| Formula | Symmetry | System | Functional | Remark | Result |
|---|---|---|---|---|---|
| hexagonal gallium nitride | P6₃mc | wurtzite structure, in hydrostatic tension | r2SCAN meta-GGA | - | min. Ga-N distance at max. stress (neighbors defined at zero strain) 2.17 Å; length of the longest original Ga–N bond at the stress maximum 2.27 Å |
| bare NiSi(010), in the setting Pnma, whose b is the shortest axis | - | Cl atom (bonded to Mo, and to Ni of the surface) of intact adsorbed MoOCl4, coverage 0.89 per nm² | PBEsol ΔSCF on r2SCAN+rVV10 geometries | not checked against measurements; the thin slab distorts; the surface is metastable, as it has a lower form; at best metastable, as a reacted form is lower | Cl 2p3/2 BE shift (after adding the work function of the surface without adsorbates, reference: Cl attached to Mo in MoOCl₄ vapor) -2.66 eV |
| InF₃(01-12) | - | reaction In* + pyridine(g) → In(py)* (py = pyridine) at a top In atom (originally bonded to 6 F), 1.17 nm² cell | r2SCAN+rVV10 | not checked against measurements | energy of reaction for ligand uptake -1.24 eV |
| amorphous Al₂O₃ with a surface OH density of 7.2 nm⁻² | - | Cl atom (bonded to Mo; accepting 2 H bonds from O; one of 4 alike) of intact adsorbed MoOCl4, coverage 0.90 per nm² | r2SCAN ΔSCF on r2SCAN+rVV10 geometries | not checked against measurements; one small patch, and a learned potential made the glass; the surface is metastable, as it has a lower form; less sure, as electrons probably drifted into a level that the hole pulls down | Cl 2p3/2 BE shift (reference: Cl attached to Mo in MoOCl₄ vapor) -1.61 eV; final-state contribution to the Cl 2p3/2 core-level shift relative to Cl bonded to Mo in gas-phase MoOCl₄ -0.82 eV |
| Rh2Si-terminated MnP-type RhSi(101) / 7 atomic planes of N-terminated rock-salt TiN(111) / Rh2Si-terminated MnP-type RhSi(101) junction | - | listed from the bottom up, matched at 4:14:4 surface cells, strained by up to 3.8%, each crystal's close-packed rows turned from the last one's by 8° then 8°, the two leads aligned | r2SCAN meta-GGA | an idealized interface; a lower structure may exist | net Bader charge per unit area of the lower RhSi 7.3 e/nm²; TiN net Bader charge per unit interface area -15.0 e/nm²; net Bader charge per unit area on the top RhSi 7.7 e/nm² |
| InGaZnO₄ (amorphous, low density, 4.75 g/cm³) | - | O atom (bonded to 3 In; 3.05 Å from the defect) at an O vacancy (charge 0; the missing O was bonded to 3 In; nearest metals In at 1.9 Å, In at 2.0 Å, In at 3.0 Å, Zn at 3.3 Å and In at 3.6 Å) | HSE06 on r2SCAN geometries | such values missed their lab check; a learned potential made the glass | nuclear quadrupole coupling constant C_Q of ¹⁷O 4.45 MHz |
| SiH₃Cl adsorbed on C54-TiSi₂(111) with Si termination | - | - | optB88-vdW//rev-vdW-DF2 | the same calculation in rev-vdW-DF2 missed its lab check; a pose with a barely broken bond is lower; some starts fell apart, so it may be short-lived | ΔE_ads (negative for stable adsorption) -0.35 eV; formation energy (gas-phase references: SiH₄, HCl, H₂) -1.14 eV |
| an adlayer of CH3O on Ir(111) | - | 1.03 nm² cell | rev-vdW-DF2 | a forced packing, past saturation | mean formation energy per adsorbate at 11.6 per nm², referenced to CH₄(g), H₂O(g) and H₂(g) 1.83 eV |
| cubic yttrium oxide | - | antimony on the yttrium site, charge 0, on the Y site with 6 O at 2.28 Å, atom: Sb with 6 O at 2.14 to 2.52 Å, part of the defect | r2SCAN meta-GGA | - | ground-state partial charge on antimony from Bader analysis 1.92 e |
| OH-terminated amorphous HfO₂ (6.7 OH nm⁻²) | - | tricarbonyl(trimethylenemethane)ruthenium adsorbed on a full inhibitor layer of butylphosphonic acid (bound by BuPO3H2 + OH* → PC4H10O3* + H2O; 3.3 per nm²), 1.19 nm² cell | transition-state theory on ωB97M-V//r2SCAN+rVV10 | not checked against measurements; one patch of a glass that a learned potential made; with estimated vibrations | Arrhenius activation energy for molecular desorption (250 °C) 0.52 eV; lg(k_des/s⁻¹), molecular desorption, T = 150 °C 11.3; lg(k_des/s⁻¹), molecular desorption, T = 250 °C 12.5 |
| aqueous conversion of [In(C2H3O3)(H2O)4]²⁺ (octahedral, singlet, ligand bound by 1 alcohol OH and 1 carboxyl O, protonated at coordinated alcohol O) to [In(C2H3O3)(H2O)5]²⁺ (pentagonal bipyramidal, singlet, ligand bound by 2 carboxyl O, protonated at alcohol O) | - | balanced by liquid water; ligand, in any protonation state: glycolate | PBE0-D3(BJ)/SMD//B3LYP-D4 with no outer waters | not checked against measurements | ΔG⦵ at 25 °C 5.4 kJ mol⁻¹ |
| isolated neutral Sb–Ta atom pair | - | lowest electronic state found, head-on collision, by centre-of-mass energy | scalar-relativistic r2SCAN | not checked against measurements | distance of closest approach at 300 eV 0.989 Å; distance of closest approach at 1000 eV 0.741 Å; distance of closest approach at 3000 eV 0.546 Å |
| gaseous Rh(CO)2 | - | name: dicarbonylrhodium | ωB97M-V//ωB97X-D3(BJ) | - | Rh 4d character of the added electron's orbital in the geometry-optimised anion 71 %; Rh 5s character of the added electron's orbital in the geometry-optimised anion 25 %; RMS radius of the excess-electron orbital in the relaxed anion 1.4 Å |
| hexagonal ruthenium | P6₃/mmc | argon at a substitutional site | LAK + defect scattering theory | - | direction-averaged residual resistivity per atomic percent in the dilute limit 11.5 μΩ cm per at.% |
| hydroxylated (101) face of α-cristobalite (SiO₂) bearing 4.9 Q³ silanols per nm² | - | etch step (*NH)(*O)2SiF + HF(g) + H2O(g) → (*NH)(*O)SiF2 + *OH + H2O(g) (HF breaking the Si-O back bond, with H2O as the proton's relay; NH in place of one of the site's O neighbours), 1.63 nm² cell | rev-vdW-DF2//r2SCAN+rVV10 | not checked against measurements; a better way to the gas may need less | desorption energy of the gas-phase product 0.67 eV |
| gaseous SiCl2(SMe2)⁻ | - | doublet, in loosely held pieces, anion of: dichloro(dimethyl sulfide)silicon | ωB97X-D3(BJ) | - | Hirshfeld charge q(Si) -0.24 e; net charge on each Cl atom from Hirshfeld population analysis -0.31 e; Hirshfeld atomic spin population of silicon 0.81; integrated spin density on each Cl atom (Hirshfeld partitioning) 0.08 |
| reactant complex of the gas-phase ligand exchange Pt(MeCp)(CH3)3 + AlH3 → PtH(CH3)3 + AlH2(MeCp) | - | singlet | PBE0-D3(BJ)//ωB97X-D3(BJ) | not checked against measurements | H − H(separated reactants) at 298 K -33.7 kJ mol⁻¹ |
| gaseous bismuth trichloride (BiCl3) | - | Cl atom (bonded to Bi; one of 3 alike), isolated molecule | PBEsol ΔSCF on r2SCAN+rVV10 geometries | its lab check passed, but lacked some of these elements | Cl 2p3/2 XPS binding energy on the vacuum scale with single-line experimental calibration 205.42 eV; Cl 2p3/2 BE shift (reference: Cl attached to H in HCl vapor) -1.97 eV |
| O vacancy with 2 added H atoms near the amorphous Al₂O₃/amorphous InGaZn₄O₇ interface | - | 1.0 Å into the amorphous InGaZn4O7 from interface 1 | r2SCAN meta-GGA | one site in one model; shallow levels aren't counted; the passivant doesn't stay bonded at the defect | charge state stable throughout the band gap of amorphous InGaZn₄O₇ 4 e |
| polar o-Hf₀.₅Zr₀.₅O₂ with 18.8% of the cations replaced by Ga and 4.69% of the O sites left vacant as compensation | - | stress-free, one quasi-random Hf13Zr13Ga6O61 cell, lowest unconstrained path found for polarization reversal in 32 formula units | GGA-PBEsol | not checked against measurements | ferroelectric switching barrier 74.7 meV per formula unit |
| pristine Pt(111) | - | reaction RuO4 → RuO3* + O*, 1.07 nm² cell, gas at 10 Pa | transition-state theory on r2SCAN+rVV10 | this method missed its lab check on sticking probabilities; a structure isn't fully relaxed; its electronic state is in doubt | base-10 logarithm of the reverse rate coefficient in s⁻¹ at 250 °C 6.7; lg(rf / s⁻¹) per site, reverse reaction excluded, T = 250 °C 4.3 |
| zircon-type ZrSiO₄ | - | oxygen divacancy, in its lowest form at each charge | r2SCAN meta-GGA | the supercell may bias an open shell's anisotropy; not checked against measurements | lowest principal elastic dipole moment at charge +1 and EF = Ev (positive sign: defect expands the lattice) -9.3 eV; second-largest principal value of the elastic dipole tensor Pij at q = +1 with the Fermi level at the valence band edge (positive sign for expansion) -4.6 eV; maximum principal elastic dipole, charge +1, EF − E_VBM = 0 (positive for expansion) 0.2 eV |
| reaction NbCl₅(NH₃)(g) + e⁻ → NbCl₅⁺(g) + NH₃(g) + 2e⁻ | - | - | PBE0-D3(BJ)//ωB97X-D3(BJ) | not checked against measurements | thermochemical reaction threshold ΔE(0 K) 11.11 eV |
| diamond cubic silicon | Fd-3m | aluminum in an interstitial position, charge +1, no free-carrier scattering | r2SCAN + T-matrix and Boltzmann transport | this method missed its lab check on dopants that give free carriers | concentration of defects at which the phonon thermal conductivity at 300 K falls by 10% 1.3e+19 cm⁻³; concentration of defects at which the phonon thermal conductivity at 300 K falls by 50% 2.5e+20 cm⁻³ |
| gaseous ReH2 | - | name: rhenium dihydride | ωB97X-D3(BJ) | a ground state's spin is unsure | ZPE 0.254 eV |
| CHNH_ad on N-term. ε-TaN(10-11) | - | - | RPBE//rev-vdW-DF2 | the same calculation in rev-vdW-DF2 missed its lab check | formation energy (gas-phase references: CH₄, NH₃, H₂) 0.29 eV |
| amorphous multicomponent oxide with In, Ga and Zn cations in a mole ratio of 1:3:2 | - | O atom (neighbours Ga at 1.82 Å (which has 4 O), Ga at 1.83 Å (4 O), Zn at 2.11 Å (4 O)), defect-free, quenched sample 2 | r2SCAN ΔSCF | not checked against measurements; a learned potential made the glass | ΔEB(O 1s) with respect to the pristine-film O average -0.02 eV |
| gas-phase dissociative ionization e⁻ + GeH2Me2 → GeHMe2⁺ + H + 2 e⁻ | - | - | CCSD(T)//ωB97X-D3(BJ) | not checked against measurements | thermochemical reaction threshold ΔE(0 K) 10.43 eV |
| wurtzite GaN with Ca on 6.25% of the cation sites and compensating vacancies on 2.08% of the N sites | - | stress-free, one quasi-random Ga45Ca3N47 cell, single domain | HSE06 hybrid DFT | not checked against measurements | stiffness matrix element C11 312 GPa; stiffness matrix element C12 118 GPa; stiffness matrix element C13 95 GPa; stiffness matrix element C33 331 GPa; stiffness matrix element C44 86 GPa |
| BN | F-43m | Ta on B's site, charge +2 | HSE06 (partly with r2SCAN force constants) + T-matrix | not checked against measurements; the defect's scattering is probably a little low; a weak resonance can come from the cell's size; from a small supercell, whose images affect the defect strongly | resonant frequency of phonon–defect scattering 3.7 THz |
| amorphous multicomponent oxide with In, Ga and Zn cations in a mole ratio of 1:4:1 | - | Ga atom (bonded to 4 O; 2.27 Å from the defect) at interstitial H (charge +1; as a hydroxyl; nearest metals Ga at 2.3 Å, Zn at 2.5 Å, Ga at 2.5 Å, Ga at 2.5 Å and Zn at 2.8 Å) | LAK on r2SCAN geometries | such values missed their lab check; a learned potential made the glass | NQCC C_Q for Ga-71 24.8 MHz |
| anatase (titanium dioxide) | - | ruthenium in an interstitial position, in the growth that favours it most, with chemical potentials relative to the elements of 0 eV for Ru | r2SCAN with HSE06 band edges | a lower state may be missing; an unsure finite-size correction; not checked against measurements | E_f(q = +6, EF = E_VBM) -10.61 eV |